Computed values

| compound | symmetry | method | result |
|---|---|---|---|
| rock-salt LuBi | Fm-3m | r²SCAN+rVV10 | surface energy for the energetically favored orientation and termination 0.70 J/m^2; electron work function for the energetically most favorable surface orientation and termination 4.06 eV |
| ordered Ag₂BeSiTe₃.₈₇₅S₀.₁₂₅ | P1 | HSEsol | calculated band-gap energy 1.72 eV |